First-principles data

formula	symmetry	case	theory	remark	result
F_O in amorphous In-Zn oxide (In:Zn = 1:2)	-	at an O site originally bonded to Zn at 1.95 Å, In at 2.15 Å, In at 2.23 Å, Zn at 2.46 Å, In at 2.48 Å	DD-PBE0	a learned potential made the glass; not checked against measurements; one site in one model	O-vacancy filling reaction energy vs. ½F2 (q_empty = 0, q_filled = +1, EF at CBM, favorable below zero) -4.62 eV; O-vacancy filling reaction energy vs. ½F2 (q_empty = +2, q_filled = +1, EF at CBM, favorable below zero) -3.50 eV
Cu (111), bare	-	(cyclopentadienyl)tris(dimethylamido)hafnium adsorbed on a full inhibitor layer of acetic acid (bound by AcOH → C2H3O2* + ½ H2; 6.7 per nm²), less one molecule per cell,, surface cell area 1.48 nm², p = 10 Pa	transition-state theory on r2SCAN+rVV10	not checked against measurements; with estimated vibrations	log10(equilibrium coverage) of the molecularly adsorbed species at 250 °C, as a fraction of sites and with reactions neglected -8.9
bare NiSi(010), in the setting Pnma, whose b is the shortest axis	-	C atom (bonded to 2 C and O, and to Ni of the surface) of intact adsorbed hexafluoroacetylacetone (enol), coverage 0.89 per nm²	PBEsol ΔSCF on r2SCAN+rVV10 geometries	its lab check passed, but had no case like this; the thin slab distorts; the surface is metastable, as it has a lower form	binding energy Eb of the carbon 1s level with respect to the Fermi energy after calibration to one experimental line 286.28 eV
gas-phase reaction Al(EtCp)I2 → AlHI2 + cyclo[C(CHCH3)CHCHCHCH]	-	-	optB88-vdW//PBE0-D3(BJ)	the same calculation in ωB97M-V missed its lab check on main-group barriers; the saddle lies below the separated products; a bond opens before this saddle, over an unknown barrier	Eyring activation enthalpy at 298 K (single step) 141.4 kJ mol⁻¹
gaseous BCl2(NCO)	-	name: dichloro(isocyanato)borane	B2GP-PLYP-D3(BJ)//ωB97X-D3(BJ)	not checked against measurements	first vertical ionization energy 11.76 eV; adiabatic ionization energy (AIE) 11.21 eV; adiabatic electron affinity 0.51 eV; vertical photodetachment energy of the anion 1.66 eV
LiF(100) facet	-	reaction Li* + F* + C2H6(g) → Li(C2H5)* + HF(g) at a top Li atom (originally bonded to 5 F), 1.18 nm² surface cell	RPBE//r2SCAN+rVV10	not checked against measurements	reaction energy of the ligand's uptake 3.96 eV
gaseous MoOCl3	-	10 Pa in 100 Pa of N2	unimolecular rate theory on CCSD(T)//PBE0-D3(BJ)	the same calculation in ωB97M-V missed its lab check on main-group rates; faster routes may be missing	log k upper limit (base 10, k in s⁻¹) for total one-step unimolecular decomposition at 100 °C -28.5; log k upper limit (base 10, k in s⁻¹) for total one-step unimolecular decomposition at 200 °C -18.5; log k upper limit (base 10, k in s⁻¹) for total one-step unimolecular decomposition at 300 °C -12.8; log k upper limit (base 10, k in s⁻¹) for total one-step unimolecular decomposition at 400 °C -9.0; temperature giving an upper bound of 0.01 s⁻¹ on the total first-order rate constant for one-step unimolecular decomposition 740 °C
m-hafnium dioxide	-	Mo_i, charge +1, spin 1/2, about C1 symmetry, nucleus: O with 4 Hf at 2.15 to 2.40 Å and 1 Mo at 2.20 Å, 2.2 Å from the atom with the most spin	DFT-HSE06	-	smallest-magnitude principal value of the ¹⁷O hyperfine tensor 0.78 MHz; ¹⁷O HFC principal value Aii (second largest in magnitude) 1.81 MHz; ¹⁷O principal hyperfine coupling constant (largest in magnitude) -5.80 MHz; core-polarisation term of the isotropic ¹⁷O HFCC 0.94 MHz
Pt(cyclo[C(CH2)CHCHCHCH]) adsorbed on Si-terminated PtSi(011) (axes b < a < c)	-	-	optB88-vdW//rev-vdW-DF2	the same calculation in rev-vdW-DF2 missed its lab check	formation energy (reference species: Pt(s), CH4(g), H2(g)) 5.06 eV
Mo3Al	Pm-3n	one Cl atom captured by the Al monovacancy, chlorine with 11 Mo in its first coordination shell	DFT-r2SCAN	rough, from a coarse k-mesh	Ω_rel 2.4 Å3
structurally distorted (100)-oriented cubic TaN with a bare surface	-	surface Ta atom (bonded to 5 N; 0.7 Å below the surface's top heavy atom; one of 16 alike)	RPBE ΔSCF on r2SCAN+rVV10 geometries	its lab check passed, but had no case like this; the thin slab distorts; the surface is metastable, as it has a lower form; the slab is probably too thin, so it may be 0.4 eV off	EB(Ta 4f7/2) − EB(substrate Ta 4f7/2) -0.24 eV
H2S adsorbed on amorphous SiO2 with 4.1 F per nm²	-	coverage 0.69 per nm², intact	rev-vdW-DF2//r2SCAN+rVV10	not checked against measurements; one small patch, and a learned potential made the glass; the surface is metastable, as it has a lower form	E_slab+ads − E_slab − E_ads,free -0.26 eV
Y-doped polar orthorhombic (Pca2_1) Hf0.5Zr0.5O2 with Y on 6.25% of cation sites, compensating vacancies on 1.56% and uncompensated vacancies on 1.56% of the O sites	-	0 GPa, Hf15Zr15Y2O62 quasirandom supercell, single configuration	r2SCAN+rVV10	not checked against measurements	mean strain-clamped static permittivity, electronic plus ionic 23.2; average ion-clamped dielectric constant ε∞ 5.05; long-axis (a) static dielectric constant, strain-clamped 20.1; clamped static relative permittivity along b 24.2; κ along the polar axis c (static, fixed strain) 25.3
polar orthorhombic (Pca21) ZrO2 with In on 6.25% of the cation sites and Ta on 6.25% of the cation sites	-	stress-free, one quasi-random Zr28In2Ta2O64 cell	r2SCAN+rVV10	-	mean strain-clamped static permittivity, electronic plus ionic 25.0; long-axis (a) static dielectric constant, strain-clamped 21.4; clamped static relative permittivity along b 26.9; κ along the polar axis c (static, fixed strain) 26.7
initially clean TiN(100) after adsorption of 2.8 F atoms per nm²	-	reaction HF(g) → F(surface) + 1/2 H2(g), 0.71 nm² surface cell	RPBE//r2SCAN+rVV10	not checked against measurements	average reaction energy from zero to this coverage -1.39 eV
rutile stannic oxide	-	(Al_Sn–Sb_Sn) defect complex, charge 0, atom: Al with 6 O at 1.93 to 2.02 Å, part of the defect	r2SCAN ΔSCF	such values missed their lab check, which had only other elements	Al 2p XPS chemical shift vs. Al on the Sn site (q = -1) 0.56 eV; Al 2p initial-state CLS vs. Al_Sn (q = -1) 0.56 eV; core-hole screening contribution to the Al 2p binding-energy shift with respect to substitutional Al_Sn with charge -1 0.00 eV
dissociation of adsorbed HN(CH3)2 into N(CH3)2* and H* on Al-terminated Al3Ti(110)	-	-	rev-vdW-DF2	this method missed its lab check	activation energy (Ea) relative to the adsorbed reactant state 1.17 eV; apparent activation barrier, referenced to the gas-phase reactant 0.03 eV
solution-phase equilibrium C2O4²⁻ + [Ru(H2O)6]²⁺ ⇌ [Ru(C2O4)(H2O)4]⁰ + 2 H2O (solvent: water)	-	ligand, in any protonation state: oxalate	ωB97M-V/SMD//B3LYP-D4 with 12 explicit outer waters plus a DLPNO-CCSD(T) correction found without them	the same calculation in ωB97M-V/SMD missed its lab check; the method's mean absolute error on like measurements is 2.3 log units; a structure keeps a stray imaginary mode	log10 of the association constant at 25 °C 8.9
amorphous InZnO_x (In/Zn = 1/3)	-	O atom (bonded to 2 In and 2 Zn; 3.54 Å from the defect) at an O vacancy holding one H (charge +1; as H on metal; the missing O was bonded to 1 In and 3 Zn; nearest metals Zn at 1.9 Å, Zn at 1.9 Å, Zn at 2.5 Å, In at 2.7 Å and In at 3.3 Å)	DFT-r2SCAN	such values missed their lab check; a learned potential made the glass; the structure isn't a minimum in HSE06	¹⁷O quadrupolar coupling constant C_Q -1.00 MHz; asymmetry ηQ of the quadrupole coupling tensor 0.65
additional K atom dissolved in a-SiC:H (42% H)	-	charge q = +1, average of all cells	DFT-r2SCAN	not checked against measurements; the glass is a bond-switching model	Em for migration 10 Å away from the lowest-energy site 1.71 eV
gas-phase dissociative ionization e⁻ + GaCl(OMe) → GaCl + OCH3⁺ (rearranged) + 2 e⁻	-	-	CCSD(T)//ωB97X-D3(BJ)	not checked against measurements	Eth (thermochemical, 0 K) 8.65 eV
a single Ru adatom at an A step (with a square microfacet), with Sn in every third site of its edge, of Ru(0001)	-	-	DFT-PBEsol	the adatom is metastable, as it's lower once it enters or rearranges the surface; functionals disagree on its spin; the added element's arrangement is assumed	nearest-neighbor Ru distance at the step foot 2.45 angstrom; Bader atomic charge at the step foot -0.03 e; unsigned Hirshfeld atomic spin moment at the foot of the step 0.00 μ_B
SrAl2Si2	P-3m1	r2SCAN structure	DFT-r2SCAN	-	Sharvin conductance per unit area through the (0001) plane 0.0328 ×10¹⁵ S/m²; Sharvin conductance per unit area through the (10-10) plane 0.0602 ×10¹⁵ S/m²; Sharvin conductance per unit area through the (11-20) plane 0.0609 ×10¹⁵ S/m²; Sharvin conductance per unit area through the (10-11) plane 0.0565 ×10¹⁵ S/m²
freestanding ZrO2 membrane with (110) faces and 5 cation layers, derived from the tetragonal P42/nmc polymorph	-	hkl relative to a 3.6 Å × 3.6 Å × 5.2 Å cell, unpassivated, symmetry enforced	r2SCAN+rVV10	this method missed its lab check; keeps its phase only while its symmetry is held	(d_1,2 − d_bulk)/d_bulk for cation planes numbered from the surface (mean over both sides of the slab) 2.3 %; (d_2,3 − d_bulk)/d_bulk for cation planes numbered from the surface (mean over both sides of the slab) 1.2 %